Crystal; Space group; System; Functional; Result
fcc Ru; -; -; DFT-PBEsol; "length of lattice vector a 3.766 Å; mean NN distance 2.663 Å; average distance between Ru and its 12 nearest neighbours 2.663 Å"
ordered Sn0.75Ge0.25Te; Cm, No. 8; As-on-Te substitution (site 2 of 3), 12.5% As doping, in-plane biaxial strain of +1.2%, (10-10) orientation (pseudocubic {211}); DFT-PBEsol; "length of lattice vector a 8.646 Å; lattice parameter b 8.865 Å; c 6.194 Å; mean dopant–neighbour distance over the 6 closest atoms 2.970 Å; change in average atomic volume -2.579 %"
ordered SnS1.5Se0.5; P3m1, No. 156; -; PBE+D3(BJ); "length of lattice vector a 3.711 Å; c 11.71 Å"
body-centered cubic Nb; -; Zr on a lattice site, 1-in-32 replacement; DFT-PBE; "length of lattice vector a 3.316 Å; mean dopant–neighbour distance over the 8 closest atoms 2.928 Å; change in average atomic volume 0.719 %"